r2SCAN meta-GGA run on Lu11HfSb3SiO28 (space group C2/m, No. 12), (40-1) slab finished: surface formation energy = 1.26 J/m2
r²SCAN+rVV10 run on LiAlGeS4 (space group I-4, No. 82), (112) slab finished: surface formation energy = 0.82 J/m2
r2SCAN meta-GGA run on Sc6Pd7Ga16 (space group Fm-3m, No. 225), (331) slab finished: surface formation energy = 1.17 J/m2
r2SCAN meta-GGA run on double perovskite Ba2CoWO6, (111) slab finished: surface formation energy = 0.97 J/m2
r2SCAN meta-GGA run on Ca3CoC4 (space group C2/m, No. 12), (100) slab, spin polarisation off finished: surface formation energy = 0.82 J/m2
r2SCAN meta-GGA run on Pr2HoSi2 (space group P4/mbm, No. 127), (110) slab finished: surface formation energy = 1.25 J/m2
r2SCAN meta-GGA run on Ca6Ag2Al (space group Immm, No. 71), (101) slab (remark: perhaps lowered by a distortion) finished: surface formation energy = 0.64 J/m2
r2SCAN meta-GGA run on Ti2MnFe3 (space group P63/mmc), (11-22) surface finished: surface formation energy = 2.40 J/m2
r2SCAN meta-GGA run on AgHg2GaSe4 (space group I-42m, No. 121), (101) slab (remark: perhaps lowered by a distortion) finished: surface formation energy = 0.23 J/m2
r2SCAN meta-GGA run on Mg4In2N (space group I41/amd), (101) surface finished: surface formation energy = 0.87 J/m2
r2SCAN meta-GGA run on Ag16Cu8RuO4(PO4)7 (space group P1, No. 1), (111) slab (remark: perhaps lowered by a distortion) finished: surface formation energy = 0.52 J/m2
r2SCAN meta-GGA run on Li2Sr2Nb3O10 (space group I4/mmm), (100) surface finished: surface formation energy = 1.03 J/m2